Calculated properties

Within PET-MAD-S 1.6 (machine-learned potential), tetragonal Li2ZnGeTe4 in I-42m, tetragonal is found to have a C44 of 16.56 GPa, a ν (Hill average) of 0.281, a longitudinal sound velocity v_l (polycrystalline) of 3.290 km/s, a transverse acoustic velocity v_T in polycrystalline form of 1.816 km/s and a θ_D^el of 195.3 K.